At the DFT-HSE06 level, ZrHfGa6 (P4/mmm) shows a formation energy of -0.45 eV per atom.

According to HISS, InGa4As2Sb3 (R3m) (+1.5% strain applied along the [0001] axis) has a volume of 27.3 Å³ per atom.

At the GW (G0W0 from r2SCAN) level, BaZnS2 (R-3m) shows a theoretical band gap of 4.58 eV.

At the r2SCAN+D4 level, ZnInGaSe4 (I-4) shows a volume of 25.3 Å³ per atom.

According to PBEsol+DMFT, ScNb2Si (P4/mmm) (on the lattice of ScNb2Al) has a theoretical band gap of 0.00 eV.

At the DFT-PBEsol level, α-Co (P63/mmc) (uniaxial ε_[1-100] = +2%, ε⊥ = 0) shows a magnetic moment of 1.60 μB per atom. In the lab, unstrained Co (hcp, P63/mmc) shows a saturation moment per atom of 1.7 μB.

At the DFT-PBEsol level, Pb2FeNbO6 (Fm-3m) (remark: not the ground state) shows a formation energy of -1.72 eV per atom.

According to mBEEF, Y2PtSi (Amm2) has a density of states within about 0.2 eV of the Fermi level of 0.701 states/eV per atom and a mean Fermi velocity of 2.924 10⁵ m/s.

According to DFT-HSE06, CsOsF6 (R-3) (+1.5% uniaxial strain along [1-100]) has a lowest optical phonon at the zone centre (negative if imaginary) of 16.95 cm⁻¹.

According to DFT-HSE06, rhombohedral Sb (R-3m) ((10-10) plane strained biaxially by -1.5%) has a density of states within about 0.2 eV of the Fermi level of 0.051 states/eV per atom, an energy relative to the unstrained cell of 2.722 meV/atom and a mean in-plane stress, positive in tension of -0.884 GPa.

According to LAK, Rh6Al2B (Fm-3m) has a density of states within about 0.2 eV of the Fermi level of 0.666 states/eV per atom.

According to DFT (LDA), Zn3S2Se (P3m1) ((0001) plane strained biaxially by -1.5%) has a volume of 19.0 Å³ per atom.